antipolar o-ZrO2 (Pbca) with 6.25% Gd cation substitution compensated by 1.56% vacancies on the O sublattice, coherent with the (111) plane of the polar phase at +2% biaxial strain, in its own most stable orientation, one SQS supercell (Zr30Gd2O63); DFT-PBEsol (remark: not checked against measurements); energy relative to the polar Pca21 film: -3.7 meV per formula unit
extra Co atom in amorphous fluorosilicate glass (SiOF) with 7% F, mean of per-cell minimum-energy sites; DFT-r2SCAN (remark: not checked against measurements; the glass is a bond-switching model); transition level above valence band (+2/+1): 1.78 eV; transition level above valence band (+1/0): 4.33 eV; transition level above valence band (0/-1): 4.68 eV
dissociation of adsorbed CFO into adsorbed CF and O on W(110); RPBE//rev-vdW-DF2 (remark: not checked against measurements); reaction energy (each species adsorbed separately): -1.72 eV
hydroxylated monoclinic ZrO2(-111), with 4.5 bridging OH per nm², reaction O-H* + SiMe2(NMe2)2 → O-SiMe2(NMe2)* + HNMe2 (SiMe2(NMe2)2 = bis(dimethylamino)dimethylsilane), 1.33 nm² cell, gas at 10 Pa; transition-state theory on optB88-vdW//r2SCAN+rVV10 (remark: not checked against measurements); Arrhenius activation energy of desorption of the gaseous product (250 °C): 0.38 eV; log10 of the rate constant of desorption of the gaseous product in s⁻¹ (250 °C): 12.6
(2×2)-O_fcc/Ir(111) at θ_O = 0.25, surface Ir atom (bonded to 9 Ir, and to Cl of the adsorbate; 1.2 Å below the adsorbate-free surface's top heavy atom; one of 3 alike) beside reacted Cl2 (split into 2 × Cl (on Ir)), surface coverage 0.98 nm⁻²; r2SCAN+rVV10 (remark: other products may be lower); shortest bond length Ir-Ir: 2.68 Å; longest bond length Ir-Ir: 2.75 Å; bond length Ir-Cl (to the adsorbate): 2.29 Å
HF2⁻-induced splitting of the Si–N bond of the water-solvated silicon nitride cluster Si(NH2)2F-NHSiH3, 2 additional explicit H₂O, etchant at 1 mol L⁻¹, associative reaction path; LC-ωPBE-D3(BJ)/SMD//B3LYP-D4 (remark: this method missed its lab check; probably overstates the barrier, as another protonated group would leave first; ωB97M-V's Si-N barriers are far below those from measured etch rates); Gibbs energy barrier at 25 °C (largest rise from the reactants or any minimum reached first): 61.8 kJ/mol; log10 of the Eyring rate per bond in s⁻¹ (25 °C, 1 mol/L of etchant): 2.0
(CH3)3CN(ads) → CH3C(CH2)(CH3)N(ads) + H(ads) on tetragonal MoSi2(112) (Si termination, Si precoverage 16.9 nm⁻²), surface cell area 1.24 nm²; RPBE//rev-vdW-DF2 (remark: the layer has a lower arrangement that the search missed; the surface itself rearranges; counts from the reactant's rearranged layer); energy of the transition state less that on the clean surface, both relative to the gas: 0.08 eV
gas-phase ion-pair formation e⁻ + PH2(SiMe3) → PH(SiMe3)⁺ (rearranged) + H⁻ + e⁻; ωB97M-V//ωB97X-D3(BJ) (remark: not checked against measurements); thermochemical threshold energy at 0 K: 9.78 eV
F-terminated amorphous Al2O3 (7.2 F nm⁻²), inhibitor layer of (dimethylamino)trimethylsilane (bound by SiMe3(NMe2) → SiMe3(NMe2)*), 1.11 nm² supercell; rev-vdW-DF2//r2SCAN+rVV10 (remark: r2SCAN+rVV10 missed its lab check on layers' densities and losses; one more molecule would fit; one patch of a glass that a learned potential made; the slab has a lower form); saturation coverage (until sites run out or further molecules gain over 0.5 eV less than the first): 0.9 molecules per nm²
clean (110) facet of Mo, reaction MoOF4 → MoOF3* + F* at a full inhibitor layer of bis(dimethylamino)dimethylsilane (bound by SiMe2(NMe2)2 → SiC6H17N2* + ½ H2; 2.0 per nm²), surface cell area 1.54 nm², p = 10 Pa; transition-state theory on rev-vdW-DF2//r2SCAN+rVV10 (remark: not checked against measurements; its electronic state is in doubt; the inhibitors move aside, over an unknown barrier; with estimated vibrations); Arrhenius activation energy of the reaction from the adsorbed state (400 °C): 0.32 eV; log10 of the rate constant of the reaction from the adsorbed state in s⁻¹ (400 °C): 10.9; log10 of the reverse rate constant in s⁻¹ (400 °C): 9.5; log10 of the forward rate per site in s⁻¹, ignoring the reverse reaction (400 °C): 4.2
In-Ga-O in the amorphous phase (In:Ga at. ratio 1:1), O atom (bonded to 1 In and 2 Ga at 1.85 to 2.23 Å), pristine structure from quench run 3; HSE06 on r2SCAN geometries (remark: such values missed their lab check; a learned potential made the glass); quadrupole coupling C_Q of ¹⁷O: 6.31 MHz
Al(CH3CH(CH2)CH3)3 adsorbed on Al-terminated θ-CuAl2(001) precovered with 15.9 Al per nm², surface cell area 1.83 nm²; rev-vdW-DF2 (remark: the surface itself rearranges; a bond is so stretched that an adsorbate may be little more than its pieces; an adsorbed state may be short-lived); net Bader charge on the adsorbate: -0.49 e; work function change on adsorption: -0.28 eV; highest harmonic wavenumber of the adsorbate: 2996 cm-1
clean (111) facet of Cu, reaction [C4H9S]* + HfCp2Cl2 → Cl* + [C4H9S]Hf(C5H5)2Cl (HfCp2Cl2 = dichlorobis(cyclopentadienyl)hafnium) at a full inhibitor layer of butanethiol (bound by BuSH → C4H9S* + ½ H2; 6.1 per nm²), less one molecule per cell,, surface cell area 1.48 nm², p = 10 Pa; transition-state theory on r2SCAN+rVV10 (remark: not checked against measurements; an inhibitor lifts off the surface, over an unknown barrier; from a constrained structure, not a true saddle; the final products' energy is unknown; with estimated vibrations); log10 of the net rate per site in s⁻¹, ignoring competing reactions (150 °C): -33.2; log10 of the net rate per site in s⁻¹, ignoring competing reactions (250 °C): -27.1; log10 of the net rate per site in s⁻¹, ignoring competing reactions (350 °C): -22.9
gas-phase reaction Rh(MeCp)(chd) → Rh(cyclo[CH2CHCHCHCHCH])(MeCp) + H, chd: 1,3-cyclohexadiene; a collision-limit estimate on ωB97M(2)//PBE0-D3(BJ) with Lindemann falloff (remark: not checked against measurements); log10 of an upper bound on the rate constant in s⁻¹ (300 °C, in 100 Pa of N2): -14.9
Si2N2O (Cmc21), Fe on the Si site (Fe_Si), most stable geometry for each charge state; DFT-HSE06 (remark: the supercell may bias an open shell's anisotropy; not checked against measurements); slope of the formation energy with tensile biaxial strain in the (001) plane (charge -1, Fermi level at the valence band top): -182 meV/%; slope of the formation energy with tensile strain under uniaxial stress along [100] (charge -1, Fermi level at the valence band top): -95 meV/%
a-In–Ga–Zn–O with cation ratio In:Ga:Zn = 1:1:4, Zn atom (bonded to 4 O; 2.61 Å from the defect) at interstitial H (charge -1; as H on metal; nearest metals Ga at 1.6 Å, Zn at 2.6 Å, Zn at 2.9 Å, Zn at 3.0 Å and Zn at 3.0 Å); LAK on r2SCAN geometries (remark: such values missed their lab check; a learned potential made the glass; usually not the lowest form at this charge); quadrupole coupling C_Q of ⁶⁷Zn: -23.8 MHz
WSi2, (3 3 -2) face, C11b structure, unreconstructed, vicinal to (110), second lowest-energy edge termination in PBEsol at midway chemical potentials, whose least coordinated atom is Si with 5 neighbours, stoichiometric; r2SCAN+rVV10 on rescaled PBEsol geometries (remark: not checked against measurements); surface energy: 2.8 J/m²
a-In–Ga–Zn–O with cation ratio In:Ga:Zn = 5:1:3, O atom (bonded to 3 In and 1 Zn; 3.14 Å from the defect) at interstitial H (charge -1; as H on metal; nearest metals In at 1.8 Å, In at 2.3 Å, In at 2.4 Å, Zn at 2.7 Å and In at 3.4 Å); LAK on r2SCAN geometries (remark: such values missed their lab check; a learned potential made the glass; usually not the lowest form at this charge; includes a lasting rearrangement of the glass); quadrupole coupling C_Q of ¹⁷O: 1.30 MHz
a-In–Ga–Zn–O with cation ratio In:Ga:Zn = 1:3:2, O atom (neighbours Ga at 1.80 Å (which has 3 O), Zn at 1.94 Å (4 O), Zn at 2.01 Å (4 O); 1.85 Å from the defect) at an O vacancy (charge +1; the missing O was bonded to 2 Ga and 1 Zn; nearest metals Ga at 1.6 Å, Ga at 1.9 Å, Zn at 2.1 Å, Zn at 3.8 Å and Ga at 3.8 Å); HSE06 on r2SCAN geometries (remark: not checked against measurements; a learned potential made the glass; this form is never the stable one in HSE06); isotropic ¹⁷O hyperfine coupling: -48.9 MHz; principal ¹⁷O hyperfine value (smallest in size): -35.6 MHz; principal ¹⁷O hyperfine value (middle in size): -36.0 MHz; principal ¹⁷O hyperfine value (largest in size): -74.9 MHz
vapor-phase oxidative addition (OA) step Co(CO)2(NO) + HCl → CoHCl(CO)2(NO); transition-state theory with Eckart tunneling on r2SCAN-D4//ωB97X-D3(BJ) (remark: the same calculation in ωB97M-V missed its lab check on rates; spin-contaminated; may be far slower at low pressure); log10 of the rate constant in cm³ molecule⁻¹ s⁻¹ (100 °C, high-pressure limit): -11.1; log10 of the rate constant in cm³ molecule⁻¹ s⁻¹ (200 °C, high-pressure limit): -11.5; log10 of the rate constant in cm³ molecule⁻¹ s⁻¹ (300 °C, high-pressure limit): -11.8; log10 of the rate constant in cm³ molecule⁻¹ s⁻¹ (400 °C, high-pressure limit): -11.9
gas-phase reaction Nb(iPr)Cl4 → NbCl4 + iPr; a collision-limit estimate on r2SCAN-D4//PBE0-D3(BJ) (remark: not checked against measurements); log10 of an upper bound on the high-pressure rate constant in s⁻¹ (200 °C): 4.9; log10 of an upper bound on the high-pressure rate constant in s⁻¹ (300 °C): 7.4; log10 of an upper bound on the high-pressure rate constant in s⁻¹ (400 °C): 9.2
amorphous-phase InGaZnO4, O atom (bonded to 2 Ga and 2 Zn; 2.69 Å from the defect) at interstitial H (charge -1; as H on metal; nearest metals Ga at 1.6 Å, In at 2.5 Å, In at 2.8 Å, In at 3.1 Å and Ga at 3.2 Å); HSE06 on r2SCAN geometries (remark: such values missed their lab check; a learned potential made the glass; usually not the lowest form at this charge); quadrupole coupling C_Q of ¹⁷O: 4.25 MHz
t-Hf0.5Zr0.5O2:Ga (P42/nmc) with 6.25% Ga on the cation sublattice and 1.56% charge-compensating V_O on the O sublattice, coherent with the (001) plane of the polar phase at -3% biaxial strain, in its own most stable orientation, one SQS supercell (Hf15Zr15Ga2O63); r2SCAN+rVV10; density: 8.302 g/cm³; effective polar phonon frequency: 214 cm-1
gaseous SnMe2(vinyl), name: dimethyl(vinyl)tin; ωB97M-V//ωB97X-D3(BJ) (remark: not checked against measurements); vertical ionization energy: 7.14 eV; adiabatic ionization energy: 6.26 eV; vertical electron affinity: 1.02 eV; adiabatic electron affinity: 1.70 eV; anion vertical detachment energy: 2.18 eV
beta-Ga2O3 (C2/m), interstitial H next to interstitial O, charge +1, at a 3-fold site of O, C1 symmetry, local vibrational mode: the 2nd highest of 4, a bend or wag of H across its bond to O; RPBE at r2SCAN's lattice; harmonic wavenumber (80-site cell, one k-point): 1295 cm-1
clean Si(001)-2×1, band of the Si-C stretch of CH3 bonded to Si (mixed with the wag of SiH2 bonded to C and Ge; one mode per cell) at the reacting site after the step SiH3CH3(g) → SiH2CH3* + H* (at the two atoms of one dimer (bare Si and bare Ge)), 2.4 nm² cell; DFT-PBEsol (remark: not checked against measurements; the product may have lower forms; rough, from few k-points); infrared intensity (per cell, summed over both in-plane directions): 18 km/mol
PdSi (Pnma), palladium-on-silicon-site plus silicon monovacancy pair; DFT-r2SCAN (remark: not checked against measurements); migration volume (along b): -1.3 Å³; Vineyard attempt frequency (along b): 180 THz; magnitude of the saddle's imaginary frequency (along b): 1.4 THz
polar orthorhombic (Pca21) Hf0.5Zr0.5O2, clamped to the polar phase's (001) plane at +2% biaxial strain, in its own lowest orientation, one quasi-random Hf16Zr16O64 cell; r2SCAN+rVV10 (remark: not checked against measurements); shortest edge of the pseudocubic cell: 4.980 Å; middle edge of the pseudocubic cell: 5.141 Å; longest edge of the pseudocubic cell: 5.355 Å
SiFI(ads) → SiF(ads) + I(ads) on Si-terminated NiSi2(111); harmonic transition-state theory on RPBE//rev-vdW-DF2 (remark: no saddle, as the path falls straight to the products); log10 of the forward rate constant in s⁻¹ (200 °C): 12.4; log10 of the forward rate constant in s⁻¹ (300 °C): 12.4; log10 of the forward rate constant in s⁻¹ (400 °C): 12.4; log10 of the backward rate constant in s⁻¹ (300 °C, per site at unit coverages): 11.2
θ-TaN, C on the N site (C_N); DFT-PBEsol (remark: a doubtful electronic state; not checked against measurements); change in formation energy at a hydrostatic volume change of -1.5%: 46 meV; change in formation energy at a hydrostatic volume change of +1.5%: -47 meV; change in formation energy at -2% biaxial strain in the (001) plane: 130 meV; change in formation energy at +2% biaxial strain in the (001) plane: -129 meV; change in formation energy at -1% strain under uniaxial stress along [100]: 26 meV; change in formation energy at +1% strain under uniaxial stress along [100]: -20 meV
O vacancy with two H inside, in amorphous InGaO (cation ratio In:Ga = 3:1); DD-PBE0 (remark: a learned potential made the glass; not checked against measurements; only 4 of 8 sites gave a value; a larger cell would probably lower r2SCAN's barrier at most sites); standard deviation over sites of the lowest single-hop barrier (charge 0, from two H on metals to H2): 0.12 eV
In-Ga-O in the amorphous phase (In:Ga at. ratio 2:1), O atom (bonded to 2 In and 2 Ga; 3.48 Å from the defect) at interstitial H (charge +1; as a hydroxyl; nearest metals Ga at 2.4 Å, In at 2.4 Å, Ga at 2.6 Å, Ga at 2.6 Å and In at 2.8 Å); HSE06 on r2SCAN geometries (remark: such values missed their lab check; a learned potential made the glass; includes a lasting rearrangement of the glass); quadrupole coupling C_Q of ¹⁷O: 2.38 MHz